Calculated properties

Task: estimate the r2SCAN+rVV10 result for a Si atom (bonded to H and 3 N) of intact adsorbed SiH(NMe2)3 on (-111)-oriented monoclinic ZrO2 after surface hydroxylation (4.5 × 10¹⁴ OH/cm² in bridging sites) (coverage 0.75 per nm²) (remark: a bond of the surface opens).
Answer: bond length Si-H 1.47 Å, shortest bond length Si-N 1.72 Å, longest bond length Si-N 1.78 Å and height above the adsorbate-free surface's top heavy atom 1.8 Å

Q: What does r2SCAN+rVV10 give for a Si atom (bonded to H and 3 N) of intact adsorbed SiH(NMe2)3 on uncovered (110) face of tungsten (coverage 0.88 per nm²) (remark: at best metastable, as a reacted form is lower)?
A: The bond length Si-H is 1.53 Å, the bond length Si-N is 1.87 Å and the height above the adsorbate-free surface's top heavy atom is 2.5 Å.